Calculated properties

At the PET-OMAD-S (machine-learned potential) level, Ga2In2PSb3 (space group R3m, No. 160) shows a formation enthalpy of -0.08 eV/atom.